DFT results

[LAK ΔSCF on r²SCAN geometries] amorphous InGaZnO4 of low density (5.53 g/cm³), Ga atom (neighbours O at 1.83, 1.85 and 1.87 Å; H at 1.63 Å; nearest metal Ga at 3.10 Å; 1.63 Å from the defect) at an O vacancy holding one H (charge +1; as H on metal; the missing O was bonded to 1 Ga and 2 Zn; nearest metals Ga at 1.7 Å, Zn at 1.8 Å, Zn at 2.4 Å, Zn at 3.3 Å and Zn at 3.4 Å) (remark: not checked against measurements; a learned potential made the glass; without the cell's charged background, about 0.2 eV higher per unit of positive charge): Ga 2p XPS binding energy shift vs. the mean over Ga atoms in the defect-free film = 0.48 eV
[HSE06 ΔSCF on r²SCAN geometries] indium gallium oxide (amorphous, 3 In per 1 Ga), Ga atom (with a share of the trapped electrons; neighbours O at 1.91, 1.94 and 2.02 Å; nearest metal In at 2.91 Å; 1.58 Å from the defect) at an O vacancy (charge 0; the missing O was bonded to 2 In and 1 Ga; nearest metals Ga at 1.6 Å, In at 2.2 Å, In at 2.6 Å, Ga at 3.0 Å and In at 3.6 Å) (remark: not checked against measurements; a learned potential made the glass): Ga 2p XPS binding energy shift vs. the mean over Ga atoms in the defect-free film = -0.41 eV
[HSE06 ΔSCF on r²SCAN geometries] indium gallium oxide (amorphous, 1 In per 5 Ga), Ga atom (neighbours O at 1.80, 1.85 and 1.93 Å; H at 1.59 Å; nearest metal Ga at 2.72 Å; 1.59 Å from the defect) at an O vacancy holding one H (charge +1; as H on metal; the missing O was bonded to 3 Ga; nearest metals Ga at 1.8 Å, Ga at 2.2 Å, Ga at 2.3 Å, Ga at 2.8 Å and Ga at 3.4 Å) (remark: not checked against measurements; a learned potential made the glass; without the cell's charged background, about 0.2 eV higher per unit of positive charge): Ga 2p XPS binding energy shift vs. the mean over Ga atoms in the defect-free film = 0.25 eV
[r²SCAN ΔSCF] gallium zinc oxide (amorphous, 2 Ga per 1 Zn), Ga atom (with a share of the trapped electrons; neighbours O at 1.86, 1.94 and 1.95 Å; nearest metal Ga at 2.53 Å; 1.42 Å from the defect) at an O vacancy holding one H (charge -1; as H on metal; the missing O was bonded to 3 Ga; nearest metals Ga at 1.4 Å, Ga at 1.6 Å, Ga at 2.2 Å, Ga at 3.4 Å and Zn at 3.4 Å) (remark: not checked against measurements; a learned potential made the glass; metals trap two of the electrons, and in HSE06 such forms are almost never as stable as charge +1; without the cell's charged background, about 0.2 eV higher per unit of positive charge): Ga 2p XPS binding energy shift vs. the mean over Ga atoms in the defect-free film = -0.50 eV
[HSE06 ΔSCF on r²SCAN geometries] amorphous In-Ga-Zn-O (In:Ga:Zn = 2:1:1), metal with a share of the trapped electrons at interstitial H (charge -1; with two electrons trapped on metals) (remark: not checked against measurements; a learned potential made the glass; without the cell's charged background, about 0.2 eV higher per unit of positive charge; some sites may ionize in a larger cell; some sites aren't minima in HSE06; most sites include a lasting rearrangement of the glass; most sites are probably less stable than at charge +1): Ga 2p core-level shift (CLS) averaged over 5 Ga sites and referenced to the mean Ga binding energy in the defect-free film = -0.46 eV, Ga 2p CLS (min. of 5 Ga sites, site BE minus average Ga BE in the defect-free film) = -0.84 eV, Ga 2p BE shift vs. the defect-free film's Ga mean (highest of 5 sites occupied by Ga) = -0.15 eV
[r²SCAN ΔSCF] amorphous In-Ga oxide (In:Ga = 1:1), random atom, defect-free (remark: not checked against measurements; a learned potential made the glass): mean Ga 2p core-level binding-energy shift over 8 sites (relative to the Ga mean in the defect-free film) = 0.05 eV, Ga 2p BE shift vs. the defect-free film's Ga mean (lowest of 8 sites) = -0.33 eV, XPS binding-energy shift of Ga 2p from the gallium average in the defect-free film (highest value among 8 sites) = 0.30 eV, 1σ scatter in ΔE_B(Ga 2p) over 8 sites = 0.22 eV, mean Ga 2p core-level binding-energy shift over the 5 sites bonded to 4 O (relative to the Ga mean in the defect-free film) = 0.18 eV, mean Ga 2p core-level binding-energy shift over the 3 sites bonded to 5 O (relative to the Ga mean in the defect-free film) = -0.17 eV
[LAK ΔSCF on r²SCAN geometries] amorphous In-Ga-Zn-O (In:Ga:Zn = 1:3:6), Ga atom (with a share of the trapped electrons; neighbours O at 1.85, 1.94 and 1.97 Å; nearest metal Ga at 2.58 Å; 1.32 Å from the defect) at an O vacancy (charge 0; the missing O was bonded to 2 Ga and 1 Zn; nearest metals Ga at 1.3 Å, Ga at 1.3 Å, Zn at 3.0 Å, Zn at 3.0 Å and Zn at 3.5 Å) (remark: not checked against measurements; a learned potential made the glass; includes a lasting rearrangement of the glass): Ga 2p XPS binding energy shift vs. the mean over Ga atoms in the defect-free film = -0.43 eV
[LAK ΔSCF on r²SCAN geometries] amorphous form of Ga2O3, Ga atom (neighbours O at 1.82, 1.89, 1.90, 2.04 and 2.16 Å; nearest metal Ga at 3.03 Å; 2.69 Å from the defect) at interstitial H (charge +1; as a hydroxyl; nearest metals Ga at 2.4 Å, Ga at 2.5 Å, Ga at 2.7 Å, Ga at 3.1 Å and Ga at 3.3 Å) (remark: not checked against measurements; a learned potential made the glass; includes a lasting rearrangement of the glass; without the cell's charged background, about 0.2 eV higher per unit of positive charge): Ga 2p XPS binding energy shift vs. the mean over Ga atoms in the defect-free film = -0.13 eV
[r²SCAN ΔSCF] wurtzite aluminium nitride (space group P6_3mc), (V_{N}–Ga_{Al}) defect complex, charge -1, atom: Ga with 3 N at 2.01 to 2.04 Å, part of the defect (remark: such values missed their lab check, which had only other elements): Ga 2p core-level shift with respect to Ga_Al in the 0 charge state = -1.42 eV, initial-state contribution to the Ga 2p core-level shift relative to substitutional Ga on the Al site in charge state 0 = -0.95 eV, Ga 2p XPS shift due to final-state effects (referenced to gallium substituting for aluminum in the 0 charge state) = -0.47 eV
[r²SCAN ΔSCF on HSE06 geometries] coherent epitaxial film of Al0.25Ga0.75N on the (0001) surface of GaN, Ga atom (bonded to 3 N at 1.96 to 2.00 Å; 1.9 Å from the defect's centre; 1.6 Å into the GaN from the interface at the N face (000-1) of GaN) at an N vacancy (charge 0; spin moment 1 μB; 0.9 Å into the GaN from the interface at the N face (000-1) of GaN) in a stack (remark: atoms' shifts narrowly missed their lab check; one small model of the interface; the alloy is an ordered stand-in; the mean of any spin-split line): Ga 2p core-level shift relative to the mean binding energy inside defect-free GaN = -0.30 eV
[r²SCAN ΔSCF] hexagonal gallium mononitride, (P_{N}–F_{N}) defect complex, charge 0, atom: Ga with 2 N at 1.98 to 1.99 Å, 1 P at 2.28 Å, 1 Ga at 2.51 Å and 1 F at 2.56 Å, 2.3 Å from the defect (remark: such values missed their lab check, which had only other elements): Ga 2p binding energy shift with respect to the pristine bulk = -0.65 eV, Ga 2p BE shift due to initial-state effects, relative to the perfect lattice = -0.15 eV, ΔE_B(Ga 2p) due to final-state effects (vs. the pristine host) = -0.50 eV
[LAK ΔSCF on r²SCAN geometries] amorphous In-Ga-Zn-O (In:Ga:Zn = 1:2:1), Ga atom (neighbours O at 1.83, 1.83, 1.84 and 1.89 Å; nearest metal Ga at 2.83 Å), defect-free, quenched sample 2 (remark: not checked against measurements; a learned potential made the glass): Ga 2p XPS binding energy shift vs. the mean over Ga atoms in the defect-free film = 0.07 eV